First-principles data

Compound, Case, Functional, Remark, Highest harmonic vibrational frequency of H [1/cm], Bader charge on H [e]
H interstitial in 1:3:6 (In:Ga:Zn) amorphous In-Ga-Zn oxide, "defect charge -1, H bridging Zn and In at 1.71 and 1.84 Å respectively, H to nearest O 2.43 Å", DFT (r2SCAN), a learned potential made the glass; this method's wavenumbers just missed their lab check, 1643, -0.43
interstitial H in amorphous In-Ga-Zn oxide (In:Ga:Zn = 2:2:1), "charge -1, with H bonded to Ga at 1.75 Å, Zn at 1.85 Å, In at 2.04 Å, and 2.40 Å from the nearest O", DFT (r2SCAN), a learned potential made the glass; this method's wavenumbers just missed their lab check, 1342, -0.48